Simulation summary

[HSE06] Gd2S3-type Y2O3 in Pnma: calculated electronic band gap = 4.32 eV; vs lab value: Y2O3 (Ia-3): band gap 5.6 eV (approximate)
[r2SCAN] As2 Cr3 Fe3 Ge1 in P-62m (remark: doubtful: it relaxed to a cell whose proportions differ from the given one's by over 8%): calculated electronic band gap = 0.00 eV
[HSE06] Al5 Ni2 Pt2 Rh1, thin (110)-oriented layer, about 8 Å thick (on the ordered crystal's own axes): calculated electronic band gap = 0.00 eV
[HSE12s] Au2 Ni3 Sn2(0001) surface in R-3m, 13.5 Å film: calculated electronic band gap = 0.00 eV
[HSE06] Hg(10-11) surface in P63/mmc, 10.0 Å film: calculated electronic band gap = 0.00 eV; vs lab value: bulk Hg (solid, R-3m): band gap 0 eV (a metal, no gap)
[HSE06] Be3 O4 Zn1(100) surface in I-42m, 8.0 Å film: calculated electronic band gap = 1.95 eV
[r2SCAN] Au2Sn in I4/mmm, (100) surface, 13.0 Å film: calculated electronic band gap = 0.00 eV
[PBEsol] Au1 Ru1 Ti2 in P4/mmm: calculated electronic band gap = 0.00 eV
[PBEsol] As4 Cd2 Ge1 Sn1(100) surface in I-42m, 8.8 Å film (remark: doubtful: the gap is so narrow that the bands may be crossed or inverted): calculated electronic band gap = 0.04 eV
[GAM] Sn1 Zr2(100) surface in I4/mmm, 9.3 Å film: calculated electronic band gap = 0.00 eV
[r2SCAN] O1 Sc3(10-10) surface in R-3c, 6.4 Å film: calculated electronic band gap = 0.00 eV
[HSE06] Ag5 Cu3(100) surface in C2/m, 13.5 Å film: calculated electronic band gap = 0.00 eV
[HSE12s] Mn1 P1 Rb1 in P4/nmm: calculated electronic band gap = 0.00 eV
[PBEsol] Ta2Ru in Fmmm: calculated electronic band gap = 0.00 eV
[r²SCAN+rVV10] Ge1 Mg2 N4 Sn1 in Pc: calculated electronic band gap = 2.34 eV
[HSE12] Ga5 P1 Sb4(010) surface in Imm2, 10.6 Å film: calculated electronic band gap = 1.34 eV
[r2SCAN] Ge1 Ru2 Si1 Y1(100) surface in I4mm, 4.2 Å film: calculated electronic band gap = 0.00 eV
[r²SCAN+D3(BJ)] HfZrTiS4Se2 in Cm: calculated electronic band gap = 0.51 eV
[rVV10] H1 Se2 Y1 in P21/m, 2D sheet, 1 layer: calculated electronic band gap = 1.68 eV
[r²SCAN+rVV10] Hf1 Ni2 Ti1(11-20) surface in R-3m, 6.2 Å film: calculated electronic band gap = 0.00 eV
[HSE06] Hg1 S1 Sn1(11-20) surface in P3m1, 7.9 Å film: calculated electronic band gap = 1.60 eV
[HISS+SOC] Mo1 S4 Ta1 in Pmma, 2D sheet, 3 layers: calculated electronic band gap = 0.00 eV
[MS1] Cd2 S1 Te1(010) surface in Pmc21, 15.0 Å film: calculated electronic band gap = 1.02 eV
[HISS] Ag2 B1 Ba1 Se4(100) surface in I-42m, 17.0 Å film: calculated electronic band gap = 0.00 eV